Computed values

* BCaSi [P-6m2, hexagonal]: r2SCAN N(EF) 0.31 per eV per atom
* Ta3W2Mo3 intermetallic [Pmmm, orthorhombic]: r2SCAN N(EF) 0.46 per eV per atom
* Nb5Rh4Au intermetallic [P4/mmm, tetragonal]: r2SCAN N(EF) 0.82 per eV per atom
* nickel tin sulfide Ni5SnS2 [I4/mmm, tetragonal]: r2SCAN+rVV10 N(EF) 0.41 per eV per atom
* Sr3In2Bi3 [Cmcm]: r2SCAN+rVV10 N(EF) 0.21 per eV per atom
* scandium aluminum boride ScAlB3 [Cmcm, orthorhombic]: r2SCAN N(EF) 0.21 per eV per atom
* GeHfS [P4/nmm, tetragonal]: r2SCAN N(EF) 0.13 per eV per atom
* NiPt2Au intermetallic [R-3m, rhombohedral]: r2SCAN N(EF) 0.53 per eV per atom
* In4GaSn2 intermetallic [R-3m, rhombohedral]: r2SCAN N(EF) 0.45 per eV per atom
* ScNbMo4 intermetallic [F-43m, cubic]: r2SCAN N(EF) 0.45 per eV per atom
* Y3AuAl2 [P4/mmm]: r2SCAN N(EF) 0.61 per eV per atom
* CePtCd intermetallic [P-62m, hexagonal]: r2SCAN N(EF) 1.06 per eV per atom
* CuP2Se6 [C2/c, monoclinic]: r2SCAN+rVV10 N(EF) 0.42 per eV per atom
* Ni3Cu2Zn2 [C2/m]: r2SCAN N(EF) 0.62 per eV per atom
* YSc4Zn5 intermetallic [P4/mmm, tetragonal]: r2SCAN N(EF) 0.79 per eV per atom
* Fe3Pt12Cu intermetallic [P4/mmm, tetragonal]: r2SCAN N(EF) 0.71 per eV per atom